First-principles data

| Compound | Symmetry | Case | Method | Cell spin magnetic moment [Bohr magnetons] | Largest atomic spin magnetic moment [Bohr magnetons] |
|---|---|---|---|---|---|
| monoclinic HfZr$_{3}$O$_{8}$ (hafnium zirconium oxide) | Cm, #8 | V$_{Zr}^{0}$ center (site 1 of 3), 36-site supercell | GAM | 2 | 0.640 |